Calculated properties

compound & space group & case & functional & remark & result \\
\hline
Ru & P63/mmc & ordered alloy with As on 1 of 16 Ru sites, neutral Ru15As cell of symmetry P-6m2, in tension along [0001], other stresses relaxed & r2SCAN & run without spin, though a magnetic state lies lower at the highest stress & [2-1-10] lateral strain at a longitudinal tensile strain of 1% -0.3 %; [2-1-10] lateral strain at a longitudinal tensile strain of 2.5% -0.6 %; [2-1-10] lateral strain at a longitudinal tensile strain of 5% -1.1 %; [2-1-10] lateral strain at a longitudinal tensile strain of 7.5% -1.6 %; [2-1-10] lateral strain at a longitudinal tensile strain of 8.8% -1.8 %; [2-1-10] lateral strain at a longitudinal tensile strain of 10% -2.0 % \\
ZnO (zinc(II) oxide) & P6$_3$mc, No. 186 & wurtzite, uniaxial tension along [2-1-13], all other stress components relaxed & r2SCAN & - & [01-10] lateral strain at a longitudinal tensile strain of 15% -3.0 %; [01-10] lateral strain at a longitudinal tensile strain of 17.5% -3.0 %; [01-10] lateral strain at a longitudinal tensile strain of 19% -2.6 %; [01-10] lateral strain at a longitudinal tensile strain of 19.6% -2.4 %; [01-10] lateral strain at a longitudinal tensile strain of 20% -2.3 %; [01-10] lateral strain at a longitudinal tensile strain of 20.3% -2.1 % \\
ZrAl3 & I4/mmm & D023 structure, in tension along [110], other stresses relaxed & r2SCAN & - & transverse strain ε$_⊥$ orthogonal to [001] and the load under an applied tensile strain of 1% -0.1 %; transverse strain ε$_⊥$ orthogonal to [001] and the load under an applied tensile strain of 2.5% -0.3 %; transverse strain ε$_⊥$ orthogonal to [001] and the load under an applied tensile strain of 5% -0.5 %; transverse strain ε$_⊥$ orthogonal to [001] and the load under an applied tensile strain of 7.5% -0.7 %; transverse strain ε$_⊥$ orthogonal to [001] and the load under an applied tensile strain of 10% -0.9 %; transverse strain ε$_⊥$ orthogonal to [001] and the load under an applied tensile strain of 12.5% -1.2 % \\
Mo (molybdenum) & Im-3m, No. 229 & ordered alloy with Nb substituting for 1 of 16 Mo atoms, neutral Mo$_{15}$Nb supercell, space group Pm-3m, uniaxial tension along [100], transverse stresses relaxed & r2SCAN & - & transverse strain ε$_⊥$ orthogonal to [010] and the load under an applied tensile strain of 1% -0.3 %; transverse strain ε$_⊥$ orthogonal to [010] and the load under an applied tensile strain of 2.5% -0.6 %; transverse strain ε$_⊥$ orthogonal to [010] and the load under an applied tensile strain of 5% -1.2 %; transverse strain ε$_⊥$ orthogonal to [010] and the load under an applied tensile strain of 7.5% -1.8 %; transverse strain ε$_⊥$ orthogonal to [010] and the load under an applied tensile strain of 10% -2.4 %; transverse strain ε$_⊥$ orthogonal to [010] and the load under an applied tensile strain of 12.5% -3.2 % \\
BN (boron nitride) & P6$_3$mc, No. 186 & wurtzite, uniaxial tension along [10-10], all other stress components relaxed & r2SCAN & - & transverse strain ε$_⊥$ orthogonal to [-12-10] and the load under an applied tensile strain of 11.2% -0.5 %; transverse strain ε$_⊥$ orthogonal to [-12-10] and the load under an applied tensile strain of 11.9% -0.5 %; transverse strain ε$_⊥$ orthogonal to [-12-10] and the load under an applied tensile strain of 12.5% -0.4 % \\
Co & Fm-3m & in tension along [100], other stresses relaxed & PBEsol & - & transverse strain ε$_⊥$ orthogonal to [010] and the load under an applied tensile strain of 1% -0.4 %; transverse strain ε$_⊥$ orthogonal to [010] and the load under an applied tensile strain of 2.5% -0.9 %; transverse strain ε$_⊥$ orthogonal to [010] and the load under an applied tensile strain of 5% -1.6 %; transverse strain ε$_⊥$ orthogonal to [010] and the load under an applied tensile strain of 7.5% -2.3 %; transverse strain ε$_⊥$ orthogonal to [010] and the load under an applied tensile strain of 10% -2.9 %; transverse strain ε$_⊥$ orthogonal to [010] and the load under an applied tensile strain of 12.5% -3.4 % \\